Computed values

The etch step (*Si)2SiCl2 + HF(g) → (*Si)SiCl2F + *SiH (HF breaking the Si-Si back bond; once the site has reacted with 1 Cl2) on (100) silicon with a 2×1 dimer reconstruction and every dimer atom singly Cl-terminated (supercell cross-section 1.18 nm²) was studied in rev-vdW-DF2//r2SCAN+rVV10 (remark: not checked against measurements; includes the strain of a crowded layer), where its adsorption energy before reaction (negative if bound) equals -0.15 eV, its reaction energy (from the separated reactants to the product) equals -1.58 eV and its reaction energy (from the separated reactants to the product, at the best site found) equals -1.75 eV. A full inhibitor layer of acetic acid (bound by AcOH + OH* → C2H3O2* + H2O) on amorphous TiO2 with 4.1 OH per nm² (1.46 nm² cell, 4.1 molecules per nm²) was studied in ωB97M-V//r2SCAN+rVV10 (remark: r2SCAN+rVV10 missed its lab check on layers' densities and losses; one patch of a glass that a learned potential made), where its mean reaction energy per molecule equals -0.26 eV and its reaction energy of putting back the most weakly held molecule equals -0.22 eV. Within transition-state theory on rev-vdW-DF2//r2SCAN+rVV10, the reaction [C2H5O]* + MoCl5 → Cl* + [C2H5O]MoCl4 at a full inhibitor layer of ethanol (bound by EtOH + OH* → C2H5O* + H2O; 3.4 per nm²), less one molecule per cell, on non-crystalline SiO$_2$ with 4.1 surface OH groups per square nanometer (in-plane cell area 1.45 nm², pressure of the gas 10 Pa) (remark: not checked against measurements; one patch of a glass that a learned potential made; the slab has a lower form; with estimated vibrations) is found to have a log10 of the net rate per site in s⁻¹, ignoring competing reactions (250 °C) of -5.4, a log10 of the net rate per site in s⁻¹, ignoring competing reactions (400 °C) of -4.3 and a log10 of the net rate per site in s⁻¹, ignoring competing reactions (550 °C) of -3.6. an O vacancy with 2 N in place of 2 O beside it near the interface of amorphous HfO2 on amorphous In2O3 (5.4 Å into the amorphous HfO2 from interface 1) was studied in TASK (remark: one site in one model; a nearby site is lower; a lower state of another sort isn't counted; the defect moves or rebonds away from this site; includes a wider rearrangement of the stack; an unsure charge correction; the same calculation in HSE06 missed its lab check), where its transition level above valence band of amorphous In2O3 (+4/+3) equals 1.36 eV. Within rev-vdW-DF2//r2SCAN+rVV10, the reaction MoO2Cl2 → MoOCl2* + O* at a full inhibitor layer of acetic acid (bound by AcOH → C2H3O2* + ½ H2; 7.6 per nm²), less one molecule per cell, on bare (0001) face of ruthenium (simulation cell cross-section 1.57 nm²) (remark: not checked against measurements) is found to have a reaction energy (from the separated reactants to the adsorbed products) of 0.00 eV. gaseous Cu4(C3H5O2)3(O2CCF3) (C3H5O2 has SMILES CCC(=O)[O-]) (from the crystal with space group P-1, 2 formula units per primitive cell, an ordered model of a disordered crystal) was studied in rev-vdW-DF2, where its dipole moment equals 3.77 D, its mean Cu-O bond length equals 1.858 Å and its mean bridged Cu-Cu distance equals 2.638 Å. Within r2SCAN on r2SCAN+rVV10 geometries, a C atom (in C6H14NSi; bonded to H, N and 2 C; one of 2 alike) of reacted SiH3(NiPr2) (split into C6H14NSi (on Ir) and 3 × H (on Ir)) on adsorbate-free Ir (111) facet (adsorbed at an areal density of 0.98/nm²) (remark: other products may be lower; the hole is probably overscreened in this small cell; a charge-transfer final state, so the main line may lie higher) is found to have a Bader charge of C (with the core hole, counting its charge) of -0.70 e and an adsorbate's gain of Bader electrons with the core hole (which overstates the charge transfer) of 0.50. the reaction in which OH⁻, accompanied by N(CH$_3$)$_4$⁺, splits the Si–N bond of the silicon nitride model fragment Si(NHSiH$_3$)$_2$F-NHSiH$_3$ in an aqueous medium (extra explicit H2O: 3, etchant: 1 mol/L, preassociated, mechanism: associative) was studied in ωB97M-V/C-PCM//B3LYP-D4 (remark: this method missed its lab check; the change with temperature is unreliable; ωB97M-V's Si-N barriers are far below those from measured etch rates), where its log10 of the Eyring rate per bond in s⁻¹ (80 °C, 1 mol/L of preassociated etchant) equals 4.5. electron-impact dissociative attachment of HfOF$_2$ gas forming HfOF and F⁻ was studied in PBE0-D3(BJ)//ωB97X-D3(BJ) (remark: not checked against measurements), where its thermochemical threshold energy at 0 K equals 2.93 eV. Within rev-vdW-DF2, HBr adsorbed on Mo(110) precovered with 5.3 Br per nm² (1.12 nm² cell) is found to have a shortest bond from adsorbate Br to surface Mo of 2.75 Å and a Br-H bond length within the adsorbate of 1.47 Å. perovskite SrHfO3 with 2 interstitial H and 1 Sr vacancy in 8 formula units (lowest arrangement found, stress-free, space group Pm, pseudocubic axes a ≤ b ≤ c) was studied in PBEsol on r2SCAN+rVV10 geometries (remark: not checked against measurements), where its mean Born effective charge of O along a equals -2.67 e, its mean Born effective charge of O along b equals -2.69 e, its mean Born effective charge of O along c equals -2.55 e, its mean Born effective charge of H along a equals 0.42 e, its mean Born effective charge of H along b equals 0.37 e and its mean Born effective charge of H along c equals 0.44 e. Si on Ga's site in zinc-blende GaSb (F-43m) (charge +1, no free-carrier scattering) was studied in PBEsol (partly with r2SCAN force constants) + T-matrix and Boltzmann transport (remark: the same calculation in r2SCAN missed its lab check on dopants that give free carriers; the defect's scattering is probably a little low; the host's gap nearly or wholly closes in this functional), where its threshold defect concentration (lowering the lattice thermal conductivity at 300 K by 10%) equals 5.5e+19 cm⁻³. Within rev-vdW-DF2, an antiparallel bilayer of MoSe2 on WSe2 in AbA CbC stacking (sites lettered from the bottom, anions in capitals, strained to a common lattice, in an applied vertical field D/ε0, positive upward, atoms held fixed) (remark: not checked against measurements) is found to have a computed band gap at 2 V/nm of 1.336 eV. Within ωB97X-D3(BJ), gaseous TeBr4 (name: tellurium tetrabromide) is found to have a shortest Te-Br distance (center to ligand) of 2.432 Å, a longest Te-Br distance (center to ligand) of 2.584 Å, a smallest Br-Te-Br angle of 89 degrees and a largest Br-Te-Br angle of 177 degrees. the aqueous conversion of [BiCl2(H2O)6]⁺ (dodecahedral, singlet) to [BiCl2(H2O)4]⁺ (pentagonal pyramidal, singlet) (equation balanced using liquid H2O) was studied in ωB97M-V/SMD//B3LYP-D4 with no outer waters (remark: not checked against measurements), where its standard Gibbs energy change at 25 °C equals -5.1 kJ/mol. single Hf atom on freestanding 1T-ZrS$_2$ monolayer with one S vacancy in the top S layer (deposited from above, final relaxed position, 47 atoms in the periodic sheet) was studied in r2SCAN+rVV10, where its highest filled level relative to the vacuum (on the atom's side) equals -5.03 eV and its lowest empty level relative to the vacuum (on the atom's side) equals -4.66 eV. A surface Hf atom (bonded to 6 O, and to O of the adsorbate; 1.6 Å below the adsorbate-free surface's top heavy atom; one of 3 alike) beside intact adsorbed Mo(CO)6 on hydroxylated monoclinic HfO2(-111), with 2.3 terminal OH and 2.3 bridging OH per nm² (coverage 0.76 per nm²) was studied in HSE06 ΔSCF on r2SCAN+rVV10 geometries (remark: its lab check passed, but had no case like this; a bond of the surface opens; less sure for a transition metal in a compound), where its core-level Hf 4f7/2 binding-energy shift (relative to the substrate's own line) equals 0.10 eV. Within r²SCAN, aluminum oxide (Al$_2$O$_3$) (R-3c) (corundum structure, uniaxial compression along [10-10], all other stress components relaxed) (remark: not checked against measurements; in r2SCAN an instability sets in before the peak) is found to have a ratio of the ideal strength to the Young's modulus of 0.459. The reaction Al(CH3)3(g) → Al(CH3)2* + CH3* (dissociative adsorption; Al(CH3)2 goes to the N atom and CH3 to the Ga atom) at two top atoms that surface each other across a trough (bare Ga and bare N) on clean GaN(10-10) surface (periodic surface cell, 1.32 nm²) was studied in RPBE//r2SCAN+rVV10 (remark: not checked against measurements), where its adsorption energy before reaction (negative if bound) equals -0.62 eV and its reaction energy (from the separated reactants to the product) equals -1.12 eV. Within ωB97M-V//PBE0-D3(BJ), the gas-phase reaction BH2(nPr) → BH2 + nPr (remark: not checked against measurements) is found to have a bond dissociation enthalpy at 298 K of 436.5 kJ/mol, a Gibbs energy of reaction at 298 K and 1 bar of 387 kJ/mol, a Gibbs energy of reaction at 500 K and 1 bar of 353 kJ/mol and a Gibbs energy of reaction at 700 K and 1 bar of 319 kJ/mol. An O atom (neighbours In at 2.13 Å (which has 6 O), In at 2.20 Å (6 O), In at 2.25 Å (6 O), In at 2.30 Å (6 O)) in amorphous mixed oxide of indium, gallium and zinc in the atomic proportions 5:1:6 (defect-free melt-quenched model 3, after rearrangement to a lower-energy configuration, 1 eV broadening, energies calibrated against the measured peak of ZnO) was studied in r2SCAN with half a core hole (remark: not checked against measurements; a learned potential made the glass), where its peak cross-section of the O K-edge absorption (1st of 3 peaks) equals 1.14 Mb, its peak cross-section of the O K-edge absorption (2nd of 3 peaks) equals 0.80 Mb and its peak cross-section of the O K-edge absorption (3rd of 3 peaks) equals 1.03 Mb. Within LAK on r2SCAN geometries, an O atom (bonded to 1 In, 1 Ga and 1 Zn; 3.30 Å from the defect) at an O vacancy holding one H (charge -1; as H on metal; the missing O was bonded to 1 In and 2 Zn; nearest metals Zn at 1.9 Å, Zn at 2.2 Å, In at 2.4 Å, In at 2.8 Å and Zn at 3.1 Å) in amorphous mixed oxide of indium, gallium and zinc in the atomic proportions 2:1:3 (remark: such values missed their lab check; a learned potential made the glass; it may ionize in a larger cell; metals trap two of the electrons, and in HSE06 such forms are almost never as stable as charge +1; the sign means little, as η is near 1) is found to have a quadrupole coupling C_Q of ¹⁷O of 4.12 MHz. IrF$_2$* → IrF* + F* on Al/Ir-terminated IrAl(110) was studied in harmonic transition-state theory on r2SCAN+rVV10//rev-vdW-DF2 (remark: the same calculation in rev-vdW-DF2 missed its lab check on barriers; the surface itself rearranges), where its log10 of the forward rate constant in s⁻¹ (200 °C) equals 6.5, its log10 of the forward rate constant in s⁻¹ (300 °C) equals 7.7, its log10 of the forward rate constant in s⁻¹ (400 °C) equals 8.5 and its log10 of the backward rate constant in s⁻¹ (300 °C, per site at unit coverages) equals 3.1. An ordered monolayer of the phosphonic acid C10H6F17O3P (R-PO(OH)2 → RPO3H* + H*, R = 1H,1H,2H,2H-perfluorodecyl, H* on a surface anion) on bare monoclinic ZrO2(-111) (3.38 molecules per nm², 3 per cell) was studied in r2SCAN+rVV10 on rev-vdW-DF2 geometries (remark: not checked against measurements; protons moved, so the layer isn't quite the equation's product), where its reaction energy per molecule (from the uncoated surface and the gas, negative if favourable) equals -4.03 eV.